crystal & symmetry & case & functional & remark & result \\
\hline
Ga2Li2S3Se & C2, monoclinic & - & r2SCAN meta-GGA & - & hole mass (harmonic mean over directions) 0.609 m_e; median energy of the optical transitions 6.784 eV; energy of mixing from LiGaS2 and LiGaSe2 in the I-42d structure 3.709 meV/atom \\
BiCuO2 & C2/m, monoclinic & - & vdW-DF2 & - & hole mass (harmonic mean over directions) 1.918 m_e \\
As2Ca3PS3Y3 & Cm, monoclinic & - & AM05 & - & hole mass (harmonic mean over directions) 0.384 m_e \\
ClITa2Te8 & P1, triclinic & - & r2SCAN+D3(BJ) & - & hole mass (harmonic mean over directions) 0.627 m_e; energy of mixing from TaTe4I and TaTe4Cl in the P-1 structure 5.638 meV/atom \\
NaSrBi & P-62m & - & r2SCAN meta-GGA & - & hole mass (harmonic mean over directions) 0.196 m_e \\
Se2Te & C2/m, monoclinic & 2D slab, 4-layer-thick film & DFT-LDA & - & hole mass (harmonic mean over directions) 0.240 m_e \\
Al2AsIn2PSb2 & Cmm2, orthorhombic & - & TASK & - & hole mass (harmonic mean over directions) 0.199 m_e \\
ordered GaSe0.5S0.5 & R3m, rhombohedral & 2D slab, 1 layer thick & r2SCAN+D3(BJ) & - & hole mass (harmonic mean over directions) 3.127 m_e \\
AgLiCdSiSe2S2 & P1 & - & DFT (PBEsol) & doubtful & hole mass (harmonic mean over directions) 0.961 m_e \\
CdCsF5KRb & Imm2, orthorhombic & - & SOGGA & doubtful & hole mass (harmonic mean over directions) 1.949 m_e \\
F6In2Zr & C2/m, monoclinic & - & DFT (PBEsol) & doubtful: it relaxed to a cell whose proportions differ from the given one's by over 8% & hole mass (harmonic mean over directions) 0.894 m_e; shear modulus (Hill average) 7.37 GPa; Young's modulus (Hill average) 18.90 GPa; Poisson's ratio (Hill average) 0.283; longitudinal speed of sound in a polycrystal 2.405 km/s \\
Ca2O4Zr & Pbam, orthorhombic & - & r2SCAN+D3(BJ)-ATM & - & hole mass (harmonic mean over directions) 1.741 m_e \\
CsGaSe2 & C2/c, monoclinic & - & r2SCAN+SOC & - & hole mass (harmonic mean over directions) 1.679 m_e \\
AlAsO4 & P21, monoclinic & - & DFT-LDA & doubtful & hole mass (harmonic mean over directions) 3.421 m_e \\
Cs3RbBr4F4 & Amm2 & - & DFT (PBEsol) & doubtful & hole mass (harmonic mean over directions) 2.792 m_e \\
Al2O11Si2Sn2 & P-1, triclinic & - & rev-vdW-DF2 & - & hole mass (harmonic mean over directions) 3.200 m_e \\